- Ba1 Cl8 Ga2 U1 in Pmmm: r2SCAN+rVV10 on-site magnetic moment m_U 1.91 μB
- AgNiRuF6 in P-31c: r2SCAN+U on-site magnetic moment m_Ni 1.75 μB, on-site magnetic moment m_Ru 0.66 μB, on-site magnetic moment m_F 0.04 μB
- Pd14PtTe in Amm2: DFT-r2SCAN on-site magnetic moment m_Pt 0.21 μB
- Ag1 I8 Np2 in C2/m: r2SCAN+rVV10 on-site magnetic moment m_Ag -0.15 μB, on-site magnetic moment m_Np 3.80 μB